First-principles data

Compound; Space group; Case; Theory; Result
ordered Mg0.5Hg0.5Te; #156; -; PBEsol; "VRH shear modulus G 12.02 GPa; Hill-averaged Young's modulus 32.67 GPa; c11 57.07 GPa; c12 33.30 GPa; c13 25.97 GPa"
Ag2ScF5; #71; under an applied pressure of 1.5 GPa; PBEsol; static dielectric constant 10.2
CuMg2GaS4; #82; -; r2SCAN; frequency of the lowest Γ-point optical mode (negative values denote imaginary frequencies) 90.63 cm^-1
ordered Rb0.5Cs0.5ZnP; #164; -; HSE06; computed electronic band gap 1.33 eV
Sc2CS; #160; under biaxial strain of +1% in the (0001) plane; vdW-DF; computed electronic band gap 0.35 eV
Ca2PtSe; #166; -; r2SCAN; directional harmonic mean hole mass ⟨1/mh*⟩⁻¹ 0.310 m₀
NaAuH2; R-3m; -; PET-MAD-S 1.6 (machine-learned potential); heat of formation -0.20 eV atom⁻¹
HfCu4Al; F-43m; -; PBEsol; heat of formation -0.20 eV atom⁻¹
Hf2Sn; #65; -; PBEsol; compression modulus 119 GPa
NaICl2; C2/c; -1% biaxial strain in the (001) plane; PBE0; "computed Eg (direct) 3.604 eV; total energy per atom referenced to zero strain 0.275 meV/atom; direction-averaged in-plane stress σip (positive for tension) -0.142 GPa"
rutile-type IrO2; -; -1.5% [001] uniaxial strain; PBEsol; "density of states N(E) averaged over approximately EF ± 0.2 eV 0.468 states/eV per atom; intraband plasma frequency ωp (isotropic average) 3.957 eV; ħω_p,ab 4.307 eV; c-axis Drude plasma frequency 3.144 eV; directionally averaged resistivity–mean free path product 11.85 10⁻¹⁶ Ω m²; basal-plane ρλ 10.44 10⁻¹⁶ Ω m²"
Fr2NaBiH2F4; #139; -; HSE06; computed electronic band gap 3.24 eV
Pb2Zn3S3Se2; #160; fixed Hg2Zn3S3Se2 cell; r2SCAN; "avg. NN distance rNN 2.418 angstrom; average distance from the Pb site to its 4 nearest neighbors 2.784 angstrom"
ZrNbRuN3; P6322; -; PBEsol; heat of formation -0.80 eV atom⁻¹
Na3AuC4N4; #161; -; GW (G0W0 from r2SCAN); computed electronic band gap 6.86 eV
CdZn4Se2Te3; R3m; -; r2SCAN+D4; directional harmonic mean hole mass ⟨1/mh*⟩⁻¹ 0.306 m₀